Computed values

[r2SCAN] ZrTi2InC (P4/mmm) (remark: metallic, and in good metals electrons carry most of the heat): K/G = 1.69, P-wave velocity V_P = 6.44 km/s, speed of sound (transverse waves) = 3.70 km/s, average sound velocity = 4.11 km/s, Θ_D = 480 K, amorphous limit of the lattice thermal conductivity = 1.2 W/(m·K)
[r2SCAN+rVV10] C14H14N8NiO2 (P21/c): calculated min. direct gap = 1.85 eV
[r2SCAN+U] NpO2 (Fm-3m): Np–O nearest-neighbor distance = 2.36 angstrom
[r2SCAN] tetragonal Ba₂ZnAl₄Ge₃ (P-4m2): mean Bader basin volume V_Bader of Ba = 26.1 Å3, mean Bader basin volume V_Bader of Zn = 22.8 Å3, mean Bader basin volume V_Bader of Al = 14.1 Å3, mean Bader basin volume V_Bader of Ge = 31.9 Å3
[r2SCAN] monoclinic Ag₃(O₂)F₂ (C2/m): formation energy = -0.61 eV/atom
[r2SCAN+U] tetragonal BaFe₂AmO₅ (P4/mmm): formation energy = -2.44 eV/atom
[r2SCAN] monoclinic Sr₁₃Al₆Si₈O (C2/m): 44 component of the elastic stiffness tensor in Voigt notation = 32.4 GPa, 55 component of the elastic stiffness tensor in Voigt notation = 34.9 GPa, 66 component of the elastic stiffness tensor in Voigt notation = 30.7 GPa, 15 component of the elastic stiffness tensor in Voigt notation = -4.0 GPa, 25 component of the elastic stiffness tensor in Voigt notation = 2.5 GPa, 35 component of the elastic stiffness tensor in Voigt notation = -8.3 GPa
[r2SCAN+rVV10] rhombohedral LaScTe₂ (R3m) (remark: metallic, and in good metals electrons carry most of the heat): K/G = 1.85, P-wave velocity V_P = 4.17 km/s, speed of sound (transverse waves) = 2.34 km/s, average sound velocity = 2.60 km/s, Θ_D = 251 K, amorphous limit of the lattice thermal conductivity = 0.52 W/(m·K)
[r2SCAN + SOC] MgGeO3 (Pbca): valence-band spin-splitting energy = 0.00 meV, k-linear spin-splitting coefficient of the valence band = 0.00 eV Å, conduction-band spin splitting = 0.00 meV, conduction band spin splitting parameter α_c = 0.00 eV Å
[r2SCAN] monoclinic Ca₃Au₄Sn₂ (C2/m): g(E_F) = 0.39 per eV per atom
[r2SCAN+rVV10 shifted to the HSE06 gap] TlAuCl3 (C2/m): static refractive index n(0) = 2.16, high-frequency dielectric constant ε_∞ = 4.66, real part of the complex refractive index at 589 nm = 2.49, birefringence Δn at long wavelengths = 0.379, Δn(589 nm) = 0.755, direct optical absorption onset E_onset at 1 μm⁻¹ = 2.14 eV
[r2SCAN+rVV10] LaI2Br (Cmcm): 5d orbital population per La atom (occupied states) = 1.7, 4f orbital population per La atom (occupied states) = 0.2, mean energy of the filled lanthanum 4f states measured from the valence band edge = -1.41 eV, 5p orbital population per I atom (occupied states) = 5.3, mean energy of the filled iodine 5p states measured from the valence band edge = -1.65 eV, 4p orbital population per Br atom (occupied states) = 5.4
[r2SCAN] rhombohedral CaY₂HfO₆ (R3): formation energy = -3.71 eV/atom
[r2SCAN] hexagonal LaGa₂ (P6/mmm): interband ε_2 averaged over 800–2500 nm = 15
[r2SCAN] orthorhombic Zr₆BCl₁₄ (Cmce): K/G = 1.52, P-wave velocity V_P = 3.72 km/s, speed of sound (transverse waves) = 2.20 km/s, average sound velocity = 2.44 km/s, Θ_D = 248 K, amorphous limit of the lattice thermal conductivity = 0.52 W/(m·K)
[r2SCAN+rVV10] monoclinic Cd₄GeSe₆ (Cc): mean energy of the filled selenium 4p states measured from the valence band edge = -2.02 eV
[r2SCAN] rhombohedral Ti₄NbC₃N₂ (R-3m): mean atomic volume = 10.1 Å³/atom
[r2SCAN] orthorhombic Ca₂ScGaS₅ (Cmc2₁): mean atomic volume = 21.1 Å³/atom
[r2SCAN] ScNi4Si2 (P42/mnm): shear modulus μ = 71.3 GPa, elastic modulus = 189 GPa, Poisson coefficient = 0.32, density = 6.38 g/cc, inverse volume compressibility = 178 GPa, elastic anisotropy (universal index) = 1.0
[r2SCAN] Ni4ZnSb (C2/m): 44 component of the elastic stiffness tensor in Voigt notation = 58.4 GPa, 55 component of the elastic stiffness tensor in Voigt notation = 32.6 GPa, 66 component of the elastic stiffness tensor in Voigt notation = 64.2 GPa, 15 component of the elastic stiffness tensor in Voigt notation = 17.7 GPa, 25 component of the elastic stiffness tensor in Voigt notation = -24.4 GPa, 35 component of the elastic stiffness tensor in Voigt notation = -7.7 GPa
[r2SCAN] orthorhombic Mg₅Ir₂Cu (Pbam): formation energy = -0.22 eV/atom
[r2SCAN] rhombohedral BaPdGe₂ (R-3m): 11 component of the elastic stiffness tensor in Voigt notation = 117 GPa, 12 component of the elastic stiffness tensor in Voigt notation = 63.8 GPa, 13 component of the elastic stiffness tensor in Voigt notation = 40.8 GPa, 33 component of the elastic stiffness tensor in Voigt notation = 91.4 GPa, 44 component of the elastic stiffness tensor in Voigt notation = 37.2 GPa, 14 component of the elastic stiffness tensor in Voigt notation = 25.0 GPa
[r2SCAN+U] monoclinic ZnCoP₂O₇ (P2₁/c): maximum sphere-projected spin moment = 2.64 Bohr magnetons, avg. spin splitting (VBM − 1 eV to VBM) = 0.014 eV, mean spin-splitting energy over the first 1 eV of the unoccupied bands = 0.003 eV
[r2SCAN] Cu8In3Sn (R3m): mean Bader basin volume V_Bader of Cu = 13.1 Å3, mean Bader basin volume V_Bader of In = 17.7 Å3, mean Bader basin volume V_Bader of Sn = 19.8 Å3
[r2SCAN] hexagonal Hf₆InSb₂ (P-62m): σ_abs/V for a small spherical nanoparticle in water at λ = 400–700 nm = 16 μm²/μm³, σ_abs/V for a small spherical nanoparticle in water at λ = 700–1350 nm = 3.7 μm²/μm³
[r2SCAN + SOC] rhombohedral BaZnF₆ (R-3m): MAE density = -0.012 MJ/m³, MCA energy = -0.0085 meV per magnetic atom
[r2SCAN] tetragonal Ba₄GeP (I4₁/amd): magnetic moment = 0.17 μB/atom
[r2SCAN+rVV10] monoclinic C₁₃H₁₅ClN₂O₆ (P2₁): formation energy = -0.33 eV/atom
[r2SCAN+U] Mo2P4O15 (P21): compression modulus = 40 GPa
[HSE06] triclinic C₁₃H₁₇NO₄ (P-1): calculated min. direct gap = 5.40 eV, calculated fundamental gap including spin–orbit effects = 5.33 eV
[r2SCAN] tetragonal Sr₂Pd₄AgSb₃ (P-4m2): formation energy = -0.77 eV/atom
[r2SCAN] Sc2V2C3 (C2/m): position of the reflectivity dip = 450 nm, reflectance at the dip = 36 %